According to PBEsol, rubidium dichloroiodide in R-3m has a hole effective mass (harmonic mean over directions) of 1.253 m_e, a G_VRH of 4.88 GPa, a Hill-averaged Young's modulus of 12.84 GPa, a single-crystal elastic constant C11 of 18.95 GPa and a single-crystal elastic constant C12 of 10.54 GPa.

According to rev-vdW-DF2, Ca3SnPb2Se6 in C2/m has a hole effective mass (harmonic mean over directions) of 0.083 m_e and a mixing enthalpy with respect to P4/mmm CaPbSe2 and P4/mmm CaSnSe2 of 0.474 meV per atom.